First-principles data

## CoPt8 (I4/mmm), ε_biax = +0.75% in the (001) plane
HSE06 hybrid DFT results
calculated band-gap energy: 0.00 eV

## CaZn2 (Fd-3m)
DFT (PBEsol) results
λe-ph: 0.463
mean free path le of conduction electrons at 300 K: 7.037 nm

## Mo3Nb2Ta (Cmmm)
DFT (PBEsol) results
lowest zone-centre optic mode frequency (negative when imaginary): 64.70 cm-1
λe-ph: 0.307
mean free path le of conduction electrons at 300 K: 13.74 nm

## ordered Sn0.25Ge0.75S2 (P-4)
evGW0@r²SCAN results
calculated minimum direct energy gap: 3.906 eV

## In2LiPtTi2 (P-6m2)
DFT (PBEsol) results
remark: without LO-TO splitting
ω_max(Γ): 413 cm-1

## AgLa5S8 (F-43m)
r2SCAN meta-GGA results
E_f: -2.15 eV per atom

## Mg4ScSr (F-43m), +0.8% uniaxial strain parallel to [110]
r2SCAN meta-GGA results
crystal density: 2.349 g/cc
mean nearest-neighbour distance: 3.210 Å
shortest Sc–neighbor distance in the first coordination shell: 3.563 Å
distance from scandium to the furthest atom in its first coordination sphere: 3.759 Å
average strain perpendicular to the loading direction: -0.173 %

## Nb2S (P4/nmm), +2% uniaxial strain along [110]
rev-vdW-DF2 results
N(E) within ~0.2 eV of EF: 0.646 states/eV per atom
strain energy per atom: 4.542 meV/atom
σ (uniaxial, tension positive): 4.573 GPa

## HfPdPtY (F-43m)
vdW-DF2 results
N(E) within ~0.2 eV of EF: 0.910 states/eV per atom
avg. Fermi velocity vF: 4.271 10⁵ m/s

## B4Ni3W (Cm)
HSE06 hybrid DFT results
E_f: -0.17 eV per atom

## Mg2CdHg4S7 (R3m), +1% biaxial strain in the (0001) plane
DFT (PBEsol) results
strain energy per atom: 1.500 meV/atom
⟨σ∥⟩ (tension positive): 0.983 GPa

## AlCaGa2Zn (I-4m2)
DFT (PBEsol) results
E_f: -0.39 eV per atom